Simulation summary

We ran r²SCAN+rVV10 on CF2 adsorbed on fluorinated anatase TiO2(001), with 4.7 terminal F per nm² (coverage 0.78 per nm², intact) (remark: not checked against measurements; distant slab atoms move, so it may depend on the cell's size; the real surface's reconstruction is left out; at best metastable, as a reacted form is lower in r2SCAN+rVV10) and found that its energy of adsorption, negative when adsorption is favorable is -1.31 eV.
When chd adsorbed on Mo(110) precovered with 5.3 I per nm² (1.12 nm² cell, chd: 1,3-cyclohexadiene) is calculated with optB88-vdW//rev-vdW-DF2 (remark: the same calculation in rev-vdW-DF2 missed its lab check on clean surfaces; the layer rearranges into a higher form than its reference, and a lower one may exist), the Ead (negative = bound) is -0.19 eV and the shift in adsorption energy vs. the clean surface (positive if weaker) is 2.26 eV.